PBEsol run on spinel Ga2MgO4 (Fd-3m, cubic), ε_biax = -3% in the (001) plane finished: volume per atom = 10 Å3/atom
PET-OMat-S (machine-learned potential) run on Mo2NbCN2 (P-6m2, hexagonal), ε_biax = +0.5% in the (11-20) plane finished: volume per atom = 11 Å3/atom
PBE run on VNb3C3Si (P3m1, trigonal), uniaxially strained by -2% along [1-100] finished: volume per atom = 12 Å3/atom
r2SCAN run on Ti2NbAlC2 (P3m1), at 3 GPa finished: volume per atom = 13 Å3/atom
r2SCAN run on Co4RuSi10 (C2/m, monoclinic), uniaxially strained by +1.5% along [010] finished: volume per atom = 13 Å3/atom
r2SCAN run on Al4RhRu3 (Im-3m, cubic) finished: volume per atom = 13 Å3/atom
PET-OMat-S (machine-learned potential) run on PdScC2 (P4/nmm, tetragonal) finished: volume per atom = 12 Å3/atom
PET-OMAD-S+D3(BJ) (machine-learned potential) run on In3GaPAs3 (R3m), +1.5% uniaxial strain along [11-20] finished: volume per atom = 26 Å3/atom
PBE run on Pt2Ru (Immm, orthorhombic) finished: volume per atom = 15 Å3/atom
PBEsol run on Ni3Pt2Fe (P4/mmm, tetragonal), ε_biax = +1% in the (001) plane finished: volume per atom = 12 Å3/atom
LDA run on MnMgPCl (R3m, rhombohedral) (remark: not the ground state; doubtful) finished: volume per atom = 17 Å3/atom
SevenNet-0 (machine-learned potential) run on RuGe (Pm-3m, cubic) finished: volume per atom = 14 Å3/atom